DFT results

According to HSE06 on r2SCAN geometries, an O vacancy holding one H (charge 0; as H on metal; the missing O was bonded to 1 Ga and 2 Zn; nearest metals Zn at 1.6 Å, Zn at 1.8 Å, Ga at 2.2 Å, Zn at 3.3 Å and Ga at 3.3 Å) in low-density amorphous InGaZnO₄ (5.53 g/cm³) (remark: not checked against measurements; a learned potential made the glass; this form is never the stable one in HSE06) has an RMS field spread σB of the whole In, Ga and H EPR hyperfine pattern about its center of gravity of 133.1 mT, a standard deviation of the complete electron paramagnetic resonance line shape from hyperfine coupling to all indium, gallium and hydrogen nuclei but the single largest contributor of 6.1 mT and an effective fraction of the ~170-atom cell over which the spin is delocalised (participation ratio) of 0.023. According to LAK on r2SCAN geometries, an O vacancy with one H 3.0 Å away (charge 0; as H on metal; the missing O was bonded to 3 Ga; the metals nearest to the vacant site are Ga at 1.6 Å, Ga at 1.8 Å, Ga at 2.2 Å, Ga at 3.5 Å and Ga at 3.5 Å) in amorphous In-Ga mixed oxide with a molar In-to-Ga ratio of 1:5 (remark: not checked against measurements; a learned potential made the glass; this form is never the stable one in HSE06) has an RMS field spread σB of the whole In, Ga and H EPR hyperfine pattern about its center of gravity of 84.9 mT, a standard deviation of the complete electron paramagnetic resonance line shape from hyperfine coupling to all indium, gallium and hydrogen nuclei but the single largest contributor of 15.1 mT and an effective fraction of the ~180-atom cell over which the spin is delocalised (participation ratio) of 0.034. According to HSE06 on r2SCAN geometries, an O vacancy with one H 2.0 Å away (charge 0; as H on metal; the missing O was bonded to 2 In and 2 Zn; the metals nearest to the vacant site are In at 2.1 Å, In at 2.2 Å, Zn at 2.2 Å, Zn at 2.4 Å and Zn at 3.4 Å) in a-In–Ga–Zn–O with cation ratio In:Ga:Zn = 2:1:1 (remark: not checked against measurements; a learned potential made the glass; it may ionize in a larger cell; this form is never the stable one in HSE06) has an RMS field spread σB of the whole In, Ga and H EPR hyperfine pattern about its center of gravity of 251.5 mT, a standard deviation of the complete electron paramagnetic resonance line shape from hyperfine coupling to all indium, gallium and hydrogen nuclei but the single largest contributor of 71.1 mT and an effective fraction of the ~170-atom cell over which the spin is delocalised (participation ratio) of 0.072. At the HSE06 on r2SCAN geometries level, an O vacancy with one H 3.0 Å away (charge 0; as H on metal; the missing O was bonded to 2 Ga and 2 Zn; the metals nearest to the vacant site are Ga at 1.9 Å, Zn at 2.1 Å, Ga at 2.1 Å, Zn at 3.2 Å and Ga at 3.2 Å) in amorphous Ga-Zn mixed oxide with a molar Ga-to-Zn ratio of 2:1 (remark: not checked against measurements; a learned potential made the glass; this form is never the stable one in HSE06) shows an RMS field spread σB of the whole In, Ga and H EPR hyperfine pattern about its center of gravity of 95.4 mT, a standard deviation of the complete electron paramagnetic resonance line shape from hyperfine coupling to all indium, gallium and hydrogen nuclei but the single largest contributor of 3.2 mT and an effective fraction of the ~170-atom cell over which the spin is delocalised (participation ratio) of 0.029.